Q: What does ωB97M-V/SMD//B3LYP-D4 give for the Si(NH$_{2}$)$_{2}$F-NH$_{2}$ + H$_{3}$O⁺ acid hydrolysis reaction in water (Si–N cleavage, silicon nitride cluster model) (3 additional explicit water molecules, 1 M etchant, associative pathway, not the lowest path found) (remark: this method missed its lab check; ωB97M-V's Si-N barriers are far below those from measured etch rates)?
A: The free energy of activation ΔG$_{act}$ (25 °C, max. rise from reactants or any prior minimum) is 51.9 kJ/mol.

Task: estimate the r2SCAN+rVV10//rev-vdW-DF2 result for NH$_{2}$* decomposition into NH* and H* on molybdenum (110) precovered with 7.1 NH nm⁻² (A = 1.12 nm²) (remark: the same calculation in rev-vdW-DF2 missed its lab check on clean surfaces' barriers; the layer rearranges into a higher form than its reference, and a lower one may exist; the layer has a lower arrangement that the search missed; the barrier may be too high, as the path starts above the reactants' lowest state; the layer rearranges into a lower form than its reference; the search may have missed a lower arrangement of the layer).
Answer: reverse E$_{a}$ relative to isolated adsorbed products 1.33 eV

Task: estimate the HSE06 (relaxed in HSE06) result for a-In-Ga-Zn-O (In:Ga:Zn = 1:4:1) containing an H_i defect (Fermi level at the conduction band minimum (CBM), statistics over 31 possible electron trap sites) (remark: a learned potential made the glass).
Answer: fraction of sites with stable charge state +1 94 % and fraction of sites with stable charge state -1 6 %

Task: estimate the ωB97M-V//ωB97X-D3(BJ) result for removal of a neutral OH fragment from GaH$_{2}$(OH)⁺ in vacuum to leave GaH$_{2}$⁺ (remark: not checked against measurements).
Answer: ΔE$_{diss}$(0 K) 1.09 eV

Q: What does HSE06 on r2SCAN geometries give for Bi on As's site at the antiphase boundary on (110) in InAs in No. 216 (after a lateral shift from the ideal structure, charge state 0) (remark: not checked against measurements; the reference site may not be converged)?
A: The ΔE$_{seg}$ (site adjacent to the fault plane, nearest position, negative = segregation favored) is -0.242 eV.

Task: estimate the rev-vdW-DF2//r2SCAN+rVV10 result for the reaction I(g) → I(surface) on initially bare Cu(111), after adsorbing 9.1 I per nm² (0.66 nm² cell) (remark: r2SCAN+rVV10 missed its lab check; a rebuilt layer, which a real surface needn't reach).
Answer: average reaction energy from zero to this coverage -2.25 eV

Task: estimate the r2SCAN+rVV10//rev-vdW-DF2 result for C$_{6}$H$_{6}$ on Rh(111) (remark: the same calculation in rev-vdW-DF2 missed its lab check on binding energies; some starts fell apart, so it may be short-lived; the slab's lower magnetic state isn't used).
Answer: Gibbs free energy change on adsorption (harmonic) at 200 °C and 10 Pa -1.52 eV, Gibbs free energy change on adsorption (harmonic) at 300 °C and 10 Pa -1.25 eV and Gibbs free energy change on adsorption (harmonic) at 400 °C and 10 Pa -0.98 eV

Q: What does r2SCAN-D4//ωB97X-D3(BJ) give for the gas-phase ion-pair formation e⁻ + GeH(OMe)2 → GeH(OMe)⁻ + OCH3⁺ (rearranged) + e⁻ (remark: not checked against measurements)?
A: The thermochemical threshold at 0 K is 8.82 eV.

Q: What does HSE06 on r2SCAN+rVV10 geometries give for the (110) 180° domain wall in tetragonal KNbO$_{3}$ (-3% in-plane biaxial strain, polar axis out of plane) (remark: not checked against measurements)?
A: The calculated band gap E$_{g}$ (of a single domain, on the supercell's k-mesh) is 3.14 eV, the calculated band gap E$_{g}$ (with the walls, on the supercell's k-mesh) is 3.12 eV, the VBM shift relative to a single domain is 0.01 eV and the E$_{c}$ − E$_{c}$(single domain) is -0.01 eV.

Task: estimate the rev-vdW-DF2 result for atomic H adsorbed on Si-terminated C49-TiSi2(021) (axes a < c < b) (remark: this method missed its lab check).
Answer: E$_{form}$ (ref. H$_{2}$(g)) -0.41 eV

Task: estimate the PBEsol ΔSCF on r2SCAN geometries result for mercury substituting for gallium (HgGa) in InGaZnO$_{4}$ in No. 10 (Ga and Zn ordered in rows, charge -1, atom: Ga with 5 O at 1.88 to 1.97 Å, 3.2 Å from the defect) (remark: such values missed their lab check, which had only other elements).
Answer: Ga 2p core-electron binding energy shift (ΔCEBE) relative to the pristine lattice -0.59 eV

Q: What does r2SCAN+rVV10 give for a wurtzite ZnO(0001) capacitor with Ru(0001) electrodes under short-circuit boundary conditions (8 cation planes thick, hcp Ru strained to fit the film, abrupt single-domain model, at the interface that the polarization points away from) (remark: not checked against measurements)?
A: The vertical distance between the outermost film cations and the electrode's surface plane is 2.73 Å, the buckling of the first electrode layer is 0.10 Å, the total Bader charge in the interface-side half of the electrode slab is 2.92 e/nm², the average Bader charge of the film's outermost O atoms is -1.20 e and the maximum protrusion of film oxygen beyond the film's outermost cations is 0.66 Å.

Task: estimate the rev-vdW-DF2 result for Ni(tmeda)Cl$_{2}$* + Al(CH$_{3}$)$_{3}$* → Ni(tmeda)Cl* + Al(CH$_{3}$)$_{3}$Cl* on the Al/Ni-terminated NiAl(110) surface (tmeda: tetramethylethylenediamine) (remark: this method puts whole depositions too far uphill).
Answer: reaction energy with each species adsorbed separately -0.72 eV

Task: estimate the r2SCAN+rVV10 result for W_3/ML-WSe$_{2}$ (ML = monolayer) (prior to any reaction with the substrate) (remark: this method missed its lab check).
Answer: energy of the heaped or upright form less the flat-lying form 0.09 eV

Task: estimate the ωB97X-D3(BJ) result for the vapor-phase conversion of MoO$_{2}$I$_{2}$ and Al(CH$_{3}$)$_{3}$ into MoO$_{2}$(CH$_{3}$)I and Al(CH$_{3}$)$_{2}$I by exchange of ligands.
Answer: internuclear separation of the reacting Mo–I bond in the first reactant 2.57 Å, Mo-I Mayer BO (reacting bond, reactant 1) 1.12, Mo Hirshfeld charge (first reactant) 0.75 e, d(Al–C) of the reacting bond in the second reactant 1.96 Å, second-reactant Mayer bond order for the Al–C bond that undergoes reaction 1.05 and q$_{Hirshfeld}$(Al) in reactant 2 0.59 e

Q: What does r2SCAN ΔSCF give for a Ga atom (neighbours O at 1.83, 1.85, 1.86 and 1.92 Å; nearest metal Zn at 2.79 Å; 2.92 Å from the defect) at interstitial H (charge +1; as a hydroxyl; nearest metals In at 2.5 Å, In at 2.7 Å, In at 2.7 Å, In at 2.9 Å and Ga at 2.9 Å) in amorphous In-Ga-Zn oxide (In:Ga:Zn = 3:2:1) (remark: not checked against measurements; a learned potential made the glass; without the cell's charged background, about 0.2 eV higher per unit of positive charge)?
A: The core-electron binding energy shift ΔCEBE of Ga 2p from the Ga mean in the defect-free film is 0.16 eV.

Task: estimate the binary-encounter-Bethe (BEB) theory on Hartree-Fock orbitals with an ωB97M-V threshold result for gaseous AlCl2(OCH2CF3) (name: dichloro(2,2,2-trifluoroethoxo)aluminium) (remark: not checked against measurements).
Answer: maximum total electron-impact ionization cross section 15.2 Å² and E(σ$_{max}$) for electron-impact ionization 88 eV

Q: What does RPBE ΔSCF on r2SCAN+rVV10 geometries give for a Cl atom (bonded to Al, and to Al of the surface) of intact adsorbed AlMe2Cl on bare Al(111) (coverage 0.91 per nm²) (remark: not checked against measurements)?
A: The core-level Cl 2p3/2 binding-energy shift (relative to Cl bonded to Al in gaseous AlMe2Cl, after adding the adsorbate-free surface's work function) is -2.09 eV.

Q: What does r2SCAN+rVV10 give for a shorted capacitor of polar (Pca21) HfO2 (111) between Ru(0001) electrodes (6 cation planes thick, hcp Ru strained to fit the film, abrupt single-domain model, polarization counted from cubic fluorite, polarized from bottom to top, with one O vacancy just above cation plane 1 from the bottom (by its place in the cubic fluorite), on a site that is fourfold in the bulk, one per 45 Å², neutral cell) (remark: not checked against measurements)?
A: The d(vacancy–nearest O) after relaxation is 2.00 Å and the d(vacancy–nearest Hf) after relaxation is 2.18 Å.

Task: estimate the optB88-vdW//rev-vdW-DF2 result for Cu(CH$_{3}$N(CH$_{3}$)CH$_{2}$C(CH$_{3}$)O)* → Cu* + CH$_{3}$N(CH$_{3}$)CH$_{2}$C(CH$_{3}$)O* on θ-CuAl$_{2}$(001) (Al termination) (remark: this method puts whole depositions too far uphill; the surface itself rearranges).
Answer: reaction energy with each species adsorbed separately -0.42 eV

Task: estimate the r2SCAN+rVV10 result for one Na atom on free-standing monolayer h-BN with a single B vacancy, at 4% biaxial tension (at the transition state for passing through).
Answer: deformation energy, E$_{def}$, of the 2D sheet 0.63 eV

Q: What does DFT (r2SCAN) give for a vacancy of O next to a vacancy of Ti in rutile TiO2 in P42/mnm (charge -2, atom: Ti with 5 O at 1.79 to 2.01 Å, 2.2 Å from the defect)?
A: The net Bader charge on Ti in the ground state is 2.26 e and the shift in the QTAIM atomic charge of Ti from its value in the defect-free crystal is -0.08 e.

Q: What does scalar-relativistic PBE0 give for an isolated Cr⁰–La⁰ atom pair (lowest-lying state found, unrestricted orbitals) (remark: unlike r2SCAN's)?
A: The number of unpaired electrons (n$_{α}$ − n$_{β}$) at r = 0.4 Å is 3 and the number of unpaired electrons (n$_{α}$ − n$_{β}$) at r = 1.6 Å is 3.

Task: estimate the DFT (r2SCAN) result for an In atom (bonded to 5 O at 2.11 to 2.21 Å) (the lower in coupling of 2 such) in amorphous InGaZnO_x (In/Ga/Zn molar ratio 2/3/1) (quenched structure 2, no defects) (remark: such values missed their lab check, which had only other elements; a learned potential made the glass).
Answer: C_Q (e²qQ/h) of ¹¹⁵In -124 MHz and asymmetry η$_{Q}$ of the quadrupole coupling tensor 0.67